{"compound": "CsTlTe", "space_group": "P2_1/m", "method": "DFT-HSE06", "calculated direct band gap [eV]": 2.24, "calculated band gap with SOC [eV]": 1.79}
{"compound": "Ta7W6Bi2", "space_group": "P4/mmm", "method": "DFT-r2SCAN", "heat of formation [eV/atom]": -0.03}
{"compound": "Fe3Al2Si4", "space_group": "Cmcm", "method": "DFT-r2SCAN", "calculated density [g cm⁻³]": 5.06, "decomposition energy (negative if stable) [meV/atom]": 26, "atomisation energy per atom [eV/atom]": 4.68, "DOS at the Fermi level [per eV per atom]": 0.17}
{"compound": "Nb15O37", "space_group": "C2", "method": "DFT-r2SCAN", "heat of formation [eV/atom]": -2.88}
{"compound": "LuAlO3", "space_group": "Pnma", "method": "DFT-HSE06", "calculated direct band gap [eV]": 7.76, "calculated band gap with SOC [eV]": 7.72}
{"compound": "GeSe2", "space_group": "Fdd2", "method": "r²SCAN+rVV10", "calculated bandgap energy [eV]": 1.83, "experimental value": "GeSe2 (amorphous): optical gap = 2.1 eV (298 K)"}
{"compound": "Ra2MgH2O2", "space_group": "I4/mmm", "method": "DFT-HSE06", "net spin moment [μB/atom]": 0.00}
{"compound": "Tm2Ru3Ge5", "space_group": "Ibam", "method": "DFT-r2SCAN", "calculated density [g cm⁻³]": 9.69, "decomposition energy (negative if stable) [meV/atom]": -33, "DOS at the Fermi level [per eV per atom]": 0.14}
{"compound": "MnPd5Cd2", "space_group": "C2/m", "method": "DFT-r2SCAN", "net spin moment [μB/atom]": 0.57}
{"compound": "Ba2LaTh2Sb3S2", "space_group": "I4/mmm", "system": "(001) slab", "method": "r²SCAN+rVV10", "surface energy [J/m^2]": 0.44}
{"compound": "LiCa2Mg2AlN4", "space_group": "C2/m", "method": "DFT-r2SCAN", "bulk modulus [GPa]": 112}
{"compound": "Ta6NiPd", "space_group": "Pm-3", "method": "DFT-r2SCAN", "net spin moment [μB/atom]": 0.00}
{"compound": "Ti18Al5Sn7N9", "space_group": "Amm2", "method": "DFT-r2SCAN", "calculated density [g cm⁻³]": 5.76, "decomposition energy (negative if stable) [meV/atom]": 25, "atomisation energy per atom [eV/atom]": 5.43, "DOS at the Fermi level [per eV per atom]": 0.42}
{"compound": "Rb7AgCrMo7Sb8O48", "space_group": "Cm", "method": "DFT-r2SCAN", "volume per atom [A^3/atom]": 15.2}
{"compound": "FePt2Hg", "space_group": "P4/mmm", "method": "DFT-r2SCAN", "calculated density [g cm⁻³]": 16.83, "decomposition energy (negative if stable) [meV/atom]": 65, "atomisation energy per atom [eV/atom]": 4.32, "DOS at the Fermi level [per eV per atom]": 0.36}
{"compound": "barium dititanate (BaTi2O5)", "space_group": "C2", "method": "DFT-r2SCAN", "calculated density [g cm⁻³]": 5.09, "decomposition energy (negative if stable) [meV/atom]": 5, "atomisation energy per atom [eV/atom]": 6.59, "experimental value": "density = 5.2 g/cm³ (monoclinic, single crystal)"}
{"compound": "BeSiB2N4", "space_group": "I-4", "method": "DFT-HSE06", "heat of formation [eV/atom]": -1.20}
{"compound": "Hf4TiPo2", "space_group": "I4/mmm", "method": "r²SCAN+D4", "volume per atom [A^3/atom]": 25.0}
{"compound": "CaNiO2", "space_group": "R-3m", "method": "r²SCAN+U", "calculated density [g cm⁻³]": 4.88, "decomposition energy (negative if stable) [meV/atom]": 57}
{"compound": "AcRuGe3", "space_group": "Pm-3n", "method": "DFT-r2SCAN", "volume per atom [A^3/atom]": 20.4}
{"compound": "CsRhCuAs2", "space_group": "I-4m2", "method": "DFT-r2SCAN", "calculated bandgap energy [eV]": 0.00}
{"compound": "PdAuBi3", "space_group": "Pm", "method": "r²SCAN+rVV10", "Young's modulus [GPa]": 40}
{"compound": "Mn3N4", "space_group": "Pnma", "system": "(211) slab", "method": "DFT-r2SCAN", "surface energy [J/m^2]": 1.73}
{"compound": "Ca5Sn2As6", "space_group": "Pbam", "method": "DFT-HSE06", "calculated bandgap energy [eV]": 0.81}
{"compound": "K2NiCu4F2", "space_group": "P4/nmm", "method": "DFT-r2SCAN", "rigidity modulus [GPa]": 18, "Young's modulus [GPa]": 47}
{"compound": "PtGa3", "space_group": "Cmcm", "method": "DFT-r2SCAN", "volume per atom [A^3/atom]": 17.5}
{"compound": "CuAlBPN4", "space_group": "I-4", "method": "r²SCAN+rVV10", "volume per atom [A^3/atom]": 8.5}
{"compound": "chalcopyrite BeSiN2", "space_group": "I-42d", "system": "C on N's site", "method": "r²SCAN, against HSE06's band edges", "donor ionisation energy (E_C − E_D) [eV]": 3.91, "E_A − E_V of the dopant [eV]": 2.31, "distance of the deepest charge transition level from the closer band edge [eV]": 2.31}
{"compound": "Rb2ZnSnO4", "space_group": "C222_1", "method": "DFT-r2SCAN", "net spin moment [μB/atom]": 0.00}
{"compound": "MoRe3Al2", "space_group": "P4mm", "method": "DFT-r2SCAN", "degree of current spin polarization (negative when minority-spin dominated) [%]": 0.00, "lowest Drude plasma frequency in any crystal direction [eV]": 2.94, "highest Drude plasma frequency along any direction [eV]": 4.71, "ρλ product [10⁻¹⁶ Ω m²]": 15.1, "resistivity–mean free path product along the most favorable axis [10⁻¹⁶ Ω m²]": 11.8, "resistivity–mean free path product along the least favorable axis [10⁻¹⁶ Ω m²]": 35.5}
{"compound": "LiSrCaMg2AlN4", "space_group": "P21/m", "method": "DFT-r2SCAN", "calculated bandgap energy [eV]": 2.79}
{"compound": "TaMo5HTe8", "space_group": "P-1", "method": "DFT-r2SCAN", "rigidity modulus [GPa]": 17, "Young's modulus [GPa]": 44}